{"formula": "VTaCN", "sg": "P3m1", "xc": "PET-OMat-S (machine-learned potential)", "formation energy from the elements [eV atom⁻¹]": -0.73}
{"formula": "GeSi5", "sg": "Amm2", "xc": "RPBE", "remark": "doubtful: it includes the strain energy of another functional's geometry", "formation energy from the elements [eV atom⁻¹]": 0.03}
{"formula": "FeAuOSe", "sg": "Cmme", "xc": "DFT (LDA)", "remark": "doubtful: it includes the strain energy of another functional's geometry", "formation energy from the elements [eV atom⁻¹]": -0.29}
{"formula": "BeGeAs2", "sg": "P3m1", "xc": "SCAN", "remark": "doubtful: it includes the strain energy of another functional's geometry", "formation energy from the elements [eV atom⁻¹]": -0.17}
{"formula": "CoSnO3", "sg": "R-3", "xc": "DFT-PBEsol", "remark": "not the ground state", "formation energy from the elements [eV atom⁻¹]": -1.24}
{"formula": "Al7Sn", "sg": "P4/mmm", "xc": "DFT-r2SCAN", "formation energy from the elements [eV atom⁻¹]": 0.12}
{"formula": "Mo2HfN3", "sg": "P-3m1", "xc": "MACE-MPA-0 (machine-learned potential)", "formation energy from the elements [eV atom⁻¹]": -0.67}
{"formula": "PtRh2", "sg": "R32", "xc": "MACE-MPA-0 (machine-learned potential)", "formation energy from the elements [eV atom⁻¹]": 0.05}